tetragonal AlTiN2 (I41/amd, #141), tin substitutional on titanium, alloy with an ordered atomic arrangement
functional: r²SCAN
remark: not checked against measurements
E_sol(Sn), μ_Sn = E_bulk(Sn), μ_Ti = E_bulk(Ti): 6.37 eV